First-principles data

- InAs, bismuth-on-indium substitution (Bi_In): DFT-HSE06 (remark: a charge may not be stable; a lower state may be missing; this method missed its lab check on levels) E_ZPL (electron capture, initial charge +2) 0.26 eV, lattice relaxation energy for electron capture by the +2 charge state 0.15 eV, avg. phonon energy (e⁻ capture at q = +2) 22 meV, lower limit on the Huang–Rhys factor for electron capture by a center of charge +2 6.8, configuration-coordinate crossing-point barrier for electron capture by the +2 charge state 0.02 eV
- ZnInGaO₄ (R3m), iron-on-gallium substitution (Fe_Ga): DFT-HSE06 (remark: this method missed its lab check on levels) E_ZPL (electron capture, initial charge +1) 2.28 eV, lattice relaxation energy for electron capture by the +1 charge state 1.03 eV, avg. phonon energy (e⁻ capture at q = +1) 83 meV, lower limit on the Huang–Rhys factor for electron capture by a center of charge +1 12.4, configuration-coordinate crossing-point barrier for electron capture by the +1 charge state 0.39 eV, emission peak energy for radiative electron capture in charge state +1 1.26 eV
- α-Al2O3 (R-3c), Re on Al's site: DFT-HSE06 ZPL energy for hole capture by the 0 charge state 4.71 eV, relaxation energy for hole capture in charge state 0 1.04 eV, mean energy of the phonons coupled to hole capture by a centre of charge 0 95 meV, lower bound on the Huang–Rhys factor S for hole capture in charge state 0 11.0, classical barrier ΔEb for non-radiative hole capture in the 0 charge state 3.21 eV, peak emission energy Eem for hole capture at charge 0 (if radiative) 3.66 eV
- GaSb, chromium-on-gallium substitution (Cr_Ga): DFT-HSE06 (remark: an unsure finite-size correction; this method missed its lab check on levels) E_ZPL (electron capture, initial charge 0) 0.60 eV
- 2H-MoSe₂, aluminum-on-molybdenum substitution (Al_Mo): r2SCAN+rVV10 with HSE06 band edges (remark: the carriers may be the host's own; this method missed its lab check on levels) E_ZPL (electron capture, initial charge 0) 0.89 eV, lattice relaxation energy for electron capture by the 0 charge state 0.06 eV, emission bandwidth at 300 K for electron capture by a center of charge 0 0.13 eV
- 3C-SiC, hafnium-on-carbon substitution (Hf_C): DFT-HSE06 (remark: a charge may not be stable) ZPL energy for hole capture by the +1 charge state 1.56 eV, relaxation energy for hole capture in charge state +1 0.45 eV, mean energy of the phonons coupled to hole capture by a centre of charge +1 49 meV, lower bound on the Huang–Rhys factor S for hole capture in charge state +1 9.2, classical barrier ΔEb for non-radiative hole capture in the +1 charge state 0.67 eV, peak emission energy Eem for hole capture at charge +1 (if radiative) 1.11 eV
- cubic Y₂O₃, tantalum-on-yttrium substitution (Ta_Y), 24d Wyckoff site with 6 oxygen neighbors, average site–O distance 2.28 Å: DD-RSH-CAM (remark: a charge may not be stable) ZPL energy for hole capture by the +1 charge state 5.64 eV, relaxation energy for hole capture in charge state +1 1.25 eV, mean energy of the phonons coupled to hole capture by a centre of charge +1 75 meV, lower bound on the Huang–Rhys factor S for hole capture in charge state +1 16.8, classical barrier ΔEb for non-radiative hole capture in the +1 charge state 3.84 eV, peak emission energy Eem for hole capture at charge +1 (if radiative) 4.39 eV
- ScAl₇N₈ (Cm), tungsten-on-aluminum substitution (W_Al), atomically ordered alloy, substitution at the 2a Wyckoff site, 4 neighbouring N atoms, average site–N distance 1.91 Å: DD-RSH-CAM E_ZPL (electron capture, initial charge +2) 3.14 eV, lattice relaxation energy for electron capture by the +2 charge state 0.79 eV, avg. phonon energy (e⁻ capture at q = +2) 91 meV, lower limit on the Huang–Rhys factor for electron capture by a center of charge +2 8.6, configuration-coordinate crossing-point barrier for electron capture by the +2 charge state 1.76 eV, emission peak energy for radiative electron capture in charge state +2 2.36 eV
- α-GeSe (Pnma), tantalum-on-germanium substitution (Ta_Ge): DD-RSH-CAM (remark: a charge may not be stable) E_ZPL (electron capture, initial charge +1) 0.73 eV
- hexagonal La₂O₃ (P3̄m1), nitrogen-on-oxygen substitution (N_O), at the 1a Wyckoff position with 6 La + 6 O neighbours, average distance 2.94 Å: r2SCAN with HSE06 band edges (remark: this method missed its lab check on levels) E_ZPL (electron capture, initial charge 0) 2.99 eV, lattice relaxation energy for electron capture by the 0 charge state 0.80 eV, avg. phonon energy (e⁻ capture at q = 0) 44 meV, lower limit on the Huang–Rhys factor for electron capture by a center of charge 0 18.4, configuration-coordinate crossing-point barrier for electron capture by the 0 charge state 1.49 eV, emission bandwidth at 300 K for electron capture by a center of charge 0 0.53 eV
- argutite (GeO₂), ruthenium interstitial defect (Ruᵢ): DFT-HSE06 (remark: a lower state may be missing; this method missed its lab check on levels) E_ZPL (electron capture, initial charge +3) 2.30 eV, lattice relaxation energy for electron capture by the +3 charge state 0.96 eV, avg. phonon energy (e⁻ capture at q = +3) 74 meV, lower limit on the Huang–Rhys factor for electron capture by a center of charge +3 13.0, configuration-coordinate crossing-point barrier for electron capture by the +3 charge state 0.47 eV, emission peak energy for radiative electron capture in charge state +3 1.35 eV
- 2H-WS₂, cerium-on-tungsten substitution (Ce_W): DFT-HSE06 (remark: not checked against measurements) E_ZPL (electron capture, initial charge -1) 0.84 eV, lattice relaxation energy for electron capture by the -1 charge state 0.03 eV, emission peak energy for radiative electron capture in charge state -1 0.81 eV, emission bandwidth at 300 K for electron capture by a center of charge -1 0.09 eV
- alpha-Si₃N₄ (P31c), cadmium-on-silicon substitution (Cd_Si), substitutional on Wyckoff letter c (multiplicity 6), nitrogen coordination number 4, mean neighbour distance 1.73 Å: DFT-HSE06 E_ZPL (electron capture, initial charge -1) 4.68 eV, lattice relaxation energy for electron capture by the -1 charge state 0.84 eV, avg. phonon energy (e⁻ capture at q = -1) 94 meV, lower limit on the Huang–Rhys factor for electron capture by a center of charge -1 9.0, configuration-coordinate crossing-point barrier for electron capture by the -1 charge state 4.37 eV, emission peak energy for radiative electron capture in charge state -1 3.83 eV
- GeSi₃ (P4̄m2), iron-on-germanium substitution (Fe_Ge), ordered alloy: DD-RSH-CAM (remark: this method missed its lab check on levels) ZPL energy for hole capture by the -1 charge state 0.61 eV, relaxation energy for hole capture in charge state -1 0.03 eV, peak emission energy Eem for hole capture at charge -1 (if radiative) 0.58 eV, PL FWHM (300 K, hole capture, initial charge -1) 0.09 eV
- YAl₃N₄ (Cm), nickel-on-yttrium substitution (Ni_Y), ordered alloy: DD-RSH-CAM (remark: this method missed its lab check on levels) E_ZPL (electron capture, initial charge 0) 2.41 eV, lattice relaxation energy for electron capture by the 0 charge state 0.80 eV, avg. phonon energy (e⁻ capture at q = 0) 85 meV, lower limit on the Huang–Rhys factor for electron capture by a center of charge 0 9.4, configuration-coordinate crossing-point barrier for electron capture by the 0 charge state 0.81 eV, emission peak energy for radiative electron capture in charge state 0 1.61 eV
- HfZrO₄ (P2₁), chromium-on-zirconium substitution (Cr_Zr), ordered alloy: DFT-HSE06 (remark: this method missed its lab check on levels) E_ZPL (electron capture, initial charge 0) 4.09 eV, lattice relaxation energy for electron capture by the 0 charge state 1.36 eV, avg. phonon energy (e⁻ capture at q = 0) 75 meV, lower limit on the Huang–Rhys factor for electron capture by a center of charge 0 18.2, configuration-coordinate crossing-point barrier for electron capture by the 0 charge state 1.38 eV, emission peak energy for radiative electron capture in charge state 0 2.74 eV